TASK on r²SCAN geometries run on β-Ga₂O₃ (space group C2/m) doped with 9.5×10²⁰ cm⁻³ Ta substituting for 2.5% of the Ga, periodic array of neutral dopants, site beside 6 O, at the undoped r2SCAN lattice, site symmetry m, no spin-orbit coupling (remark: the same calculation in HSE06 missed its lab check) finished: theoretical host band gap change from the same number of free electrons alone (jellium countercharge, no dopant atoms) = -0.034 eV, upward shift of the absorption onset energy (pristine host, same electron density, uniform neutralising background) = 0.953 eV, optical effective mass of the undoped host with the same number of electrons added in a jellium background = 0.437 m0, unscreened plasma frequency of the undoped host with the same number of electrons in a jellium background = 1.73 eV
transition-state theory with Eckart tunneling on PBE0-D3(BJ)//ωB97X-D3(BJ) run on the gas-phase protolysis MoH2(EtCp)2 + HCOOH → MoH(EtCp)2(HCOO) + H2 (remark: the same calculation in ωB97M-V missed its lab check on rates) finished: log10 k at 100 °C (high-pressure limit, k in cm³ molecule⁻¹ s⁻¹) = -34.2, log10 k at 200 °C (high-pressure limit, k in cm³ molecule⁻¹ s⁻¹) = -30.0, log10 k at 300 °C (high-pressure limit, k in cm³ molecule⁻¹ s⁻¹) = -27.3, log10 k at 400 °C (high-pressure limit, k in cm³ molecule⁻¹ s⁻¹) = -25.3
ωB97X-D3(BJ) run on transition structure for RhH(PH₂)Cl(CO)₂ formation from RhCl(CO)₂ and PH₃ by gas-phase oxidative addition, singlet path finished: absolute value of the imaginary frequency = 409 1/cm, Hirshfeld fragment charge (first reactant) = 0.05 e
r²SCAN ΔSCF on r²SCAN+rVV10 geometries run on non-crystalline Ta₂O₅ carrying 4.7 OH per nm² of surface, surface O atom (bonded to 2 H and Ta; donating an H bond to O; 2.3 Å below the adsorbate-free surface's top heavy atom) beside the adsorbed product of the step O-Zr(C5H5)(NMe2)2* + H2O → O-Zr(C5H5)(NMe2)(OH)* + HNMe2 (earlier: ZrCp(NMe2)3 binds at O-H and loses NMe2 as HNMe2), coverage 0.79 per nm² (remark: its lab check passed, but had no case like this; one small patch, and a learned potential made the glass; the surface is metastable, as it has a lower form; the product may have lower forms) finished: binding energy Eb of the oxygen 1s level with respect to the vacuum level of the surface without adsorbates (calibrated to one measured line) = 538.81 eV, O 1s binding energy shift relative to the substrate peak = 3.58 eV, initial-state contribution to the substrate-referenced oxygen 1s binding-energy shift = 1.56 eV, core-hole screening contribution to the O 1s BE shift relative to the substrate signal = 2.02 eV
optB88-vdW//rev-vdW-DF2 run on elementary step Al(CH₃)Cl* + * → Al(CH₃)* + Cl* on Ni(111) (remark: this method puts whole depositions too far uphill) finished: energy change of the surface reaction, each species adsorbed on its own = -0.15 eV
DFT (r2SCAN) run on hexagonal La₂O₃, La-site Si (Si_{La}), net spin 0 μB at charge +1 and 1 μB at charge 0 (remark: one charge is never the lowest (negative U); depends on the cell's size; this method missed its lab check) finished: (+1/0) defect level above the top of the valence band = 3.96 eV, donor ionization energy (+1/0) = 0.26 eV
DD-r²SCAN + one-dimensional multiphonon theory with HSE06 coupling run on HfZrO₄ (#7), Hf-site Fe (Fe_{Hf}), net spin 6 μB at charge 0 and 5 μB at charge -1 (remark: the same atoms are lower as another defect; the spin is unsure; the carrier changes its orbital on the way; the host also self-traps holes; from an extrapolated curve; near or past the s-wave limit, so it only shows fast capture; such values missed their lab check badly, and real capture can be far faster) finished: σp(T = 300 K) for direct multiphonon capture of a hole at a defect of charge -1 = 4.5e-13 cm²
r²SCAN+rVV10 run on bare In0.5Ga0.5As(110), C atom (bonded to H and 2 C; one of 5 alike) of intact adsorbed aniline, coverage 0.69 per nm² (remark: the alloy is an ordered stand-in) finished: carbon–hydrogen bond length = 1.09 Å, smallest bonded C–C distance = 1.39 Å, longest C-C bond distance = 1.40 Å, z coordinate relative to the highest non-hydrogen atom of the slab without adsorbate = 1.7 Å
RPBE on rescaled r²SCAN geometries run on Mo (#229), C-F pair, with C interstitial and F substituting off-center for Mo,, 108-site supercell, 2.62 Å apart, sharing no host neighbours, C beside 5 Mo, F beside 4 Mo (remark: not checked against measurements; may include binding to the vacancy beside F; the interaction reaches far, so further shells and periodic images may matter) finished: pair binding energy (positive when binding is favorable) = 0.274 eV
PBE0-D3(BJ)/SMD//B3LYP-D4 run on aqueous InCl₂(H₂O)-NHIn(OH)₂(H₂O) + H₃PO₄ reaction (In–N cleavage, InN cluster model), 3 further explicit waters, etchant at 1 mol/L, a path on which the metal first binds the new group (remark: this method missed its lab check; includes the metal's uptake of water; the metal may hold too few waters; forms with a further bridge, which can be much lower, were left out) finished: Gibbs free energy of the product complex relative to the separated reactants at 25 °C = -80.4 kJ/mol
r²SCAN-D4//ωB97X-D3(BJ) run on gas-phase oxygen atom transfer reaction CoCl₂ + N₂O → CoOCl₂ + N₂ (remark: the same calculation in ωB97M-V missed its lab check on activation energies; a far lower saddle may exist) finished: activation enthalpy ΔH‡ at 298 K (quartet pathway, relative to isolated reactants) = 82.6 kJ/mol
DD-RSH-CAM run on InAl₇N₈ (#8), Al-site K (K_{Al}), an ordered alloy, on the 2a site with 4 N neighbours at a mean 1.91 Å finished: closest potassium–nitrogen distance, charge state 0 = 2.37 Å, K dopant offset from the lattice site at q = 0 = 0.14 Å
DFT (r2SCAN) run on Ti₃SiC₂ (#194), O in an interstitial position (Oᵢ), O takes a site of C and pushes that atom out, under 1 bar of O2, if no compound forms (remark: not checked against measurements; the lowest interstitial has a host atom off its site, which may take a high barrier to reach; beyond the dilute limit, so only a formal value) finished: log₁₀ solubility of O (O/host atomic ratio) at 100 °C = 32.2, log₁₀ solubility of O (O/host atomic ratio) at 400 °C = 15.8, log₁₀ solubility of O (O/host atomic ratio) at 800 °C = 8.3
r²SCAN+rVV10//rev-vdW-DF2 run on *Si2Cl6 → *SiCl2SiCl3 + *Cl on the Co/Si-terminated CoSi2(110) facet (remark: not checked against measurements) finished: energy change of the surface reaction, each species adsorbed on its own = -1.34 eV
r²SCAN+rVV10 run on trimethylindium on a clean copper (110) surface, coverage 0.93 per nm², reacted: split into InCH3 (on Cu) and 2 × CH3 (on Cu), 2 In-C bonds opened (remark: this method missed its lab check) finished: reactive chemisorption energy, gas-phase reference (negative = exothermic) = -2.93 eV
LAK on r²SCAN geometries run on amorphous In-Ga-Zn oxide (In:Ga:Zn = 2:1:3), Ga atom (bonded to 4 O; 3.83 Å from the defect) at interstitial H (charge +1; as a hydroxyl; nearest metals Zn at 2.3 Å, Ga at 2.5 Å, Ga at 2.6 Å, In at 2.6 Å and In at 2.9 Å) (remark: such values missed their lab check; a learned potential made the glass) finished: ⁷¹Ga quadrupole coupling constant (C_Q) = -22.2 MHz